According to harmonic transition-state theory on rev-vdW-DF2, the reaction N2H4* + F* → NH2NH* + HF* on Ir(211) precovered with 12.8 F per nm² (1.09 nm² cell) (remark: this method missed its lab check on clean surfaces' barriers; the layer rearranges into a higher form than its reference, and a lower one may exist; an adsorbed state may be short-lived) has a log10 kb (s⁻¹ per site, unit coverages) at 300 °C of 6.0. According to harmonic transition-state theory on r²SCAN+rVV10//rev-vdW-DF2, the dissociation of adsorbed O3 into adsorbed O2 and O on Rh(211) with 1.7 preadsorbed Cp ligands per nm² (1.78 nm² cell) (remark: the same calculation in rev-vdW-DF2 missed its lab check on clean surfaces' barriers; it may split as it lands; the search may have missed a lower arrangement of the layer; no saddle was found on the path; the slab's lower magnetic state isn't used) has a log10 kb (s⁻¹ per site, unit coverages) at 300 °C of -12.1.